When Si substituting for Cu in Cu$_2$O in No. 224 (chemical potentials referenced to the elemental phases) is calculated with HSE06 (remark: not checked against measurements), the formation energy (E$_F$ = E$_g$/2) is 0.71 eV, the thermodynamically stable charge state at E$_F$ = E$_{VBM}$ + E$_g$/2 is 1 e, the formation energy in the +2 charge state with the Fermi level at the valence band maximum is -0.32 eV and the formation energy in the +1 charge state with the Fermi level at the valence band maximum is -0.30 eV.

When La substituting for Si in hafnon (HfSiO$_4$) (chemical potentials referenced to the elemental phases) is calculated with rev-vdW-DF2 with HSE06 band edges (remark: not converged with the cell's size; not checked against measurements), the formation energy (E$_F$ = E$_g$/2) is 4.50 eV and the thermodynamically stable charge state at E$_F$ = E$_{VBM}$ + E$_g$/2 is -1 e.

When Cu on Mo's site in 2H-MoS2 in P63/mmc (with the pure elements as reservoirs) is calculated with rev-vdW-DF2 with HSE06 band edges (remark: not checked against measurements), the formation energy (E$_F$ = E$_g$/2) is 5.64 eV and the thermodynamically stable charge state at E$_F$ = E$_{VBM}$ + E$_g$/2 is -1 e.

We ran r²SCAN with HSE06 band edges on H in an interstitial position in A-La$_2$O$_3$ (chemical potentials referenced to the elemental phases) (remark: a lower state may be missing; not checked against measurements) and found that its formation energy (E$_F$ = E$_g$/2) is 0.17 eV and its thermodynamically stable charge state at E$_F$ = E$_{VBM}$ + E$_g$/2 is 1 e.